1. Rb2NaP in P63/mmc, +1.5% biaxial strain in (0001), no Poisson relaxation: DFT-r2SCAN (remark: without LO-TO splitting) highest zone-center phonon frequency 175 cm⁻¹
2. LaTeF in P63/mmc: DFT-PBEsol (remark: without LO-TO splitting) highest zone-center phonon frequency 264 cm⁻¹